Task: estimate the DFT (PBE) result for a V_{Mg}^0 center (site 2 of 2) in ordered MgSn0.5Ge0.5O3 (R3) (40-atom supercell, referenced to the pure elements).
Answer: formation energy 8.63 eV

Q: What does revTPSS give for a H_{i}^0 center in ordered Ba0.5Sr0.5NbO3 (Cmmm) (supercell of 30 atoms)?
A: The density of states within about 0.4 eV of the Fermi level is 0.225 states/eV per atom.

Task: estimate the DFT (PBEsol) result for Li4Ag8Zn3Ga (Pm-3m).
Answer: formation energy -0.20 eV per atom

Task: estimate the DFT (PBE) result for Ru2RhAl3 (P-3m1).
Answer: energy of mixing from RuAl and RhAl in the Pm-3m structure -27.50 meV/atom